DFT results

r2SCAN predicts that monoclinic C₈H₈I₄ [P2₁/c, no. 14] has an electron effective mass of 1.72 m_e.
HSE06 gives akimotoite (magnesium metasilicate) [R3̄, no. 148] (uniaxially strained by -3% along [11̄00]) an electron effective mass of 0.40 m_e.
SCAN+rVV10 gives tetragonal indium orthovanadate (InVO₄) [I4₁/a, no. 88] (at the lattice parameters of ScVO₄) an electron effective mass of 1.26 m_e.
MS2 predicts that rhombohedral Ca₃Nb₂O₈ [R3̄m, no. 166] has an electron effective mass of 0.46 m_e.
TASK predicts that monoclinic C₇H₃F₂As [P2₁/m, no. 11] (at 4 GPa) has an electron effective mass of 2.13 m_e.
rev-vdW-DF2 gives hexagonal tungsten(IV) selenide (WSe₂) [P6̄m2, no. 187] (at 1 GPa) an electron effective mass of 0.48 m_e.
rVV10 predicts that orthorhombic C₈O₄Se₂ [Pca2₁, no. 29] (at the lattice parameters of C₈O₄S₂) has an electron effective mass of 2.52 m_e.
PBEsol gives tetragonal Cs₂MgBr₂Cl₂ [I4/mmm, no. 139] an electron effective mass of 0.38 m_e.